DFT results

At the ωB97M-V/SMD//B3LYP-D4 with no outer waters and a literature proton hydration energy level, the aqueous equilibrium [Zr(C3H2O4)2(H2O)4] ⇌ [Zr(C3H2O4)2(OH)(H2O)2]⁻ + H2O + H⁺ (ligand, in any protonation state: malonate) (remark: this method missed its lab check; the method's mean absolute error on like measurements is 4.1 log units) shows a pK_a at 25 °C of -2.4 and a standard Gibbs free energy change for the reaction at 25 °C of -13.5 kJ mol⁻¹.

At the LC-ωPBE-D3(BJ)/SMD//B3LYP-D4 with no outer waters and a literature proton hydration energy level, the acid dissociation [Y(C2H4NO2)(H2O)6]²⁺ ⇌ [Y(C2H4NO2)(OH)(H2O)5]⁺ + H⁺ in water (ligand, in any protonation state: glycinate) (remark: the same calculation in ωB97M-V/SMD missed its lab check; the method's mean absolute error on like measurements is 4.1 log units) shows a pK_a at 25 °C of 10.5.

At the r²SCAN-D4/SMD//B3LYP-D4 with no outer waters and a literature proton hydration energy level, the aqueous equilibrium [La(H3SiO4)(H2O)7]²⁺ ⇌ [La(H3SiO4)(OH)(H2O)6]⁺ + H⁺ (ligand, in any protonation state: silicate) (remark: the same calculation in ωB97M-V/SMD missed its lab check; the method's mean absolute error on like measurements is 4.0 log units) shows a pK_a at 25 °C of 9.9.

According to r²SCAN-D4/SMD//B3LYP-D4 with 12 explicit outer waters, the acid dissociation equilibrium [Ce(C2H5NO2)(OH)(H2O)5]³⁺ ⇌ [CeO(C2H5NO2)(H2O)5]²⁺ + H⁺ in water (ligand, in any protonation state: glycinate) (remark: the same calculation in ωB97M-V/SMD missed its lab check; the method's mean absolute error on like measurements is 2.6 log units; a species may have a lower form) has a pK_a at 25 °C of 0.4.